With r²SCAN+rVV10, we obtain for monoclinic H₄NiO₂F₂ (space group C2/m) a photon energy at which the absorption coefficient reaches 10 μm⁻¹ of 6.448 eV, a reflectance at 589 nm of 4.803 %, a refractive index n (λ = 589 nm) of 1.561, an extinction coefficient at 589 nm of 0.000, a refractive index n (λ = 193 nm) of 1.897 and an extinction coefficient at 193 nm of 0.136.
Calculations on zinc-blende MgSe (space group F-43m) (+3% biaxial strain in the (001) plane, other dimensions held) with r2SCAN meta-GGA yield a photon energy at which the absorption coefficient reaches 10 μm⁻¹ of 4.224 eV, a reflectance at 589 nm of 14.30 %, a refractive index n (λ = 589 nm) of 2.216, an extinction coefficient at 589 nm of 0.000, a refractive index n (λ = 193 nm) of 1.831 and an extinction coefficient at 193 nm of 1.421. When unstrained MgSe (rock salt, Fm-3m) is measured, the refractive index is 2.44 (at 589 nm).
Calculations on tetragonal Sr₂Ca₂AsBiO (space group I4mm) ((110)-plane biaxial strain: +1.5%) with r2SCAN meta-GGA yield a photon energy at which the absorption coefficient reaches 10 μm⁻¹ of 2.315 eV, a reflectance at 589 nm of 29.10 %, a refractive index n (λ = 589 nm) of 3.324, a refractive index n (λ = 193 nm) of 1.226 and an extinction coefficient at 193 nm of 1.725.
With TASK, we obtain for β-SnS (+1.6% axial strain along [010] at fixed cross-section) a photon energy at which the absorption coefficient reaches 10 μm⁻¹ of 2.048 eV, a reflectance at 589 nm of 40.50 %, a refractive index n (λ = 589 nm) of 4.424, an extinction coefficient at 589 nm of 0.569, a refractive index n (λ = 193 nm) of 1.342 and an extinction coefficient at 193 nm of 2.042. Experimentally, unstrained SnS (orthorhombic) has a refractive index of 3.6 (single crystal, infrared, extrapolated to zero wavelength, excluding lattice and free-carrier parts, infrared reflection).
With HSE06 hybrid DFT, we obtain for double perovskite Ba₂MgMoO₆ a photon energy at which the absorption coefficient reaches 10 μm⁻¹ of 4.086 eV, a reflectance at 589 nm of 14.99 %, a refractive index n (λ = 589 nm) of 2.264, an extinction coefficient at 589 nm of 0.000, a refractive index n (λ = 193 nm) of 1.438 and an extinction coefficient at 193 nm of 0.480.
Calculations on monoclinic barium calcium aluminum oxide BaCaAl₂O₅ (space group Cm) with sX-LDA yield a photon energy at which the absorption coefficient reaches 10 μm⁻¹ of 5.243 eV, a reflectance at 589 nm of 10.18 %, a refractive index n (λ = 589 nm) of 1.937, an extinction coefficient at 589 nm of 0.000, a refractive index n (λ = 193 nm) of 2.271 and an extinction coefficient at 193 nm of 0.219.
Calculations on monoclinic strontium bismuth oxide Sr₂Bi₂O₇ (space group C2/m) with GGA-PBEsol yield a photon energy at which the absorption coefficient reaches 10 μm⁻¹ of 1.744 eV, a reflectance at 589 nm of 19.86 %, a refractive index n (λ = 589 nm) of 2.195, an extinction coefficient at 589 nm of 0.865, a refractive index n (λ = 193 nm) of 2.026 and an extinction coefficient at 193 nm of 0.501.
With DFT-LDA, we obtain for stannite Cu₂ZnSiS₄ ((110)-plane biaxial strain: +1.6%) a photon energy at which the absorption coefficient reaches 10 μm⁻¹ of 2.502 eV, a reflectance at 589 nm of 28.20 %, a refractive index n (λ = 589 nm) of 3.243, an extinction coefficient at 589 nm of 0.255, a refractive index n (λ = 193 nm) of 2.487 and an extinction coefficient at 193 nm of 2.016.
With MS-B86bl, we obtain for HfZr3O8 (space group P422) a photon energy at which the absorption coefficient reaches 10 μm⁻¹ of 4.827 eV, a reflectance at 589 nm of 16.16 %, a refractive index n (λ = 589 nm) of 2.344, an extinction coefficient at 589 nm of 0.000, a refractive index n (λ = 193 nm) of 2.759 and an extinction coefficient at 193 nm of 0.991.
Calculations on rhombohedral KBa₂O₆I (space group R3̄) with r2SCAN meta-GGA yield a photon energy at which the absorption coefficient reaches 10 μm⁻¹ of 5.210 eV, a reflectance at 589 nm of 9.570 %, a refractive index n (λ = 589 nm) of 1.896, an extinction coefficient at 589 nm of 0.000, a refractive index n (λ = 193 nm) of 2.305 and an extinction coefficient at 193 nm of 0.170.
With GGA-PBEsol, we obtain for BaPb2Te3 (space group P-3m1) (+0.5% biaxial strain in the (0001) plane) a photon energy at which the absorption coefficient reaches 10 μm⁻¹ of 1.758 eV, a reflectance at 589 nm of 52.40 %, a refractive index n (λ = 589 nm) of 5.760, an extinction coefficient at 589 nm of 1.645, a refractive index n (λ = 193 nm) of 1.306 and an extinction coefficient at 193 nm of 1.274.
Calculations on Li2AgF3 (space group P-3m1) (at 6 GPa) with EV93 yield a photon energy at which the absorption coefficient reaches 10 μm⁻¹ of 4.267 eV, a reflectance at 589 nm of 7.416 %, a refractive index n (λ = 589 nm) of 1.748, an extinction coefficient at 589 nm of 0.000, a refractive index n (λ = 193 nm) of 1.600 and an extinction coefficient at 193 nm of 0.736.
Calculations on tetragonal yttrium silver selenide Y₅AgSe₈ (space group I4̄) (under +2.25% shear between [001] and [100]) with GGA-PBEsol yield a photon energy at which the absorption coefficient reaches 10 μm⁻¹ of 1.988 eV, a reflectance at 589 nm of 39.62 %, a refractive index n (λ = 589 nm) of 4.297, an extinction coefficient at 589 nm of 0.638, a refractive index n (λ = 193 nm) of 1.779 and an extinction coefficient at 193 nm of 2.252.
Calculations on rhombohedral CsBrF₆ (space group R3̄m) (at the lattice parameters of CsClF₆) with GGA-PBEsol yield a photon energy at which the absorption coefficient reaches 10 μm⁻¹ of 3.858 eV, a reflectance at 589 nm of 9.560 %, a refractive index n (λ = 589 nm) of 1.895, an extinction coefficient at 589 nm of 0.000, a refractive index n (λ = 193 nm) of 2.079 and an extinction coefficient at 193 nm of 0.020.
Calculations on orthorhombic BeZn₃Se₂Te₂ (space group Pmm2) with AM05 yield a photon energy at which the absorption coefficient reaches 10 μm⁻¹ of 2.513 eV, a reflectance at 589 nm of 27.93 %, a refractive index n (λ = 589 nm) of 3.234, an extinction coefficient at 589 nm of 0.155, a refractive index n (λ = 193 nm) of 1.676 and an extinction coefficient at 193 nm of 2.493.
Calculations on ZnO (space group F-43m) (+2.25% shear strain between [110] and [001]) with HSE06 hybrid DFT yield a photon energy at which the absorption coefficient reaches 10 μm⁻¹ of 2.565 eV, a reflectance at 589 nm of 14.99 %, a refractive index n (λ = 589 nm) of 2.264, an extinction coefficient at 589 nm of 0.001, a refractive index n (λ = 193 nm) of 1.921 and an extinction coefficient at 193 nm of 0.414. Experimentally, unstrained ZnO (zincite, P63mc) has a refractive index of 2.